Ba2Nb2O7 [C2/m], at 300 K by DFT (r2SCAN) → lattice thermal conductivity within one 100 nm grain (a) 2.2 W/(m K), lattice thermal conductivity within one 100 nm grain (b) 1.3 W/(m K), lattice thermal conductivity within one 100 nm grain (c) 1.5 W/(m K)
Ho2SiO4Se [Pbcm], at 300 K by DFT (r2SCAN) → lattice thermal conductivity within one 100 nm grain (a) 1.8 W/(m K), lattice thermal conductivity within one 100 nm grain (b) 2.9 W/(m K), lattice thermal conductivity within one 100 nm grain (c) 1.8 W/(m K)
perovskite LaErO3, T/K = 300 by DFT (r2SCAN) → lattice thermal conductivity within one 100 nm grain (a) 1.8 W/(m K), lattice thermal conductivity within one 100 nm grain (b) 1.8 W/(m K), lattice thermal conductivity within one 100 nm grain (c) 1.7 W/(m K)
Na14Cd2O9 [P-3, No. 147], T/K = 300 by DFT (r2SCAN) → lattice thermal conductivity within one 100 nm grain (a) 1.9 W/(m K), lattice thermal conductivity within one 100 nm grain (b) 1.9 W/(m K), lattice thermal conductivity within one 100 nm grain (c) 1.8 W/(m K)
monoclinic SmNbO4, T/K = 300 by DFT (r2SCAN) → lattice thermal conductivity within one 100 nm grain (a) 3.4 W/(m K), lattice thermal conductivity within one 100 nm grain (b) 2.7 W/(m K), lattice thermal conductivity within one 100 nm grain (c) 3.7 W/(m K)
BaCaMgAs2 [Cmc2_1, No. 36], T/K = 600 by r²SCAN+rVV10 → lattice thermal conductivity within one 100 nm grain (a) 1.2 W/(m K), lattice thermal conductivity within one 100 nm grain (b) 0.73 W/(m K), lattice thermal conductivity within one 100 nm grain (c) 0.88 W/(m K)
YbBi2O4Br [P4/mmm, No. 123], T/K = 600 by DFT (r2SCAN) → lattice thermal conductivity within one 100 nm grain (a) 3.9 W/(m K), lattice thermal conductivity within one 100 nm grain (b) 3.9 W/(m K), lattice thermal conductivity within one 100 nm grain (c) 0.61 W/(m K)
Ga2SbP [P-4m2, No. 115], T/K = 600 by r²SCAN+rVV10 → lattice thermal conductivity within one 100 nm grain (a) 6.7 W/(m K), lattice thermal conductivity within one 100 nm grain (b) 6.7 W/(m K), lattice thermal conductivity within one 100 nm grain (c) 4.9 W/(m K)
Mg3Se2S [Cc, No. 9], T/K = 300 by r²SCAN+rVV10 → lattice thermal conductivity within one 100 nm grain (a) 6.1 W/(m K), lattice thermal conductivity within one 100 nm grain (b) 5.3 W/(m K), lattice thermal conductivity within one 100 nm grain (c) 6.3 W/(m K)
MgFe2PdO6 [R3, No. 146], T/K = 600 by r²SCAN+U → lattice thermal conductivity within one 100 nm grain (a) 4.2 W/(m K), lattice thermal conductivity within one 100 nm grain (b) 4.2 W/(m K), lattice thermal conductivity within one 100 nm grain (c) 4.8 W/(m K)
MgMn2(BO3)2 [R-3, No. 148], T/K = 600 by r²SCAN+U → lattice thermal conductivity within one 100 nm grain (a) 2.3 W/(m K), lattice thermal conductivity within one 100 nm grain (b) 2.3 W/(m K), lattice thermal conductivity within one 100 nm grain (c) 1.9 W/(m K)
Y4SnTe4 [C2/m, No. 12], T/K = 600 by r²SCAN+rVV10 (remark: metallic, and in good metals electrons carry most of the heat; the lattice part leaves out scattering by electrons, so may be too high) → lattice thermal conductivity within one 100 nm grain (a) 1.3 W/(m K), lattice thermal conductivity within one 100 nm grain (b) 2.2 W/(m K), lattice thermal conductivity within one 100 nm grain (c) 1.4 W/(m K)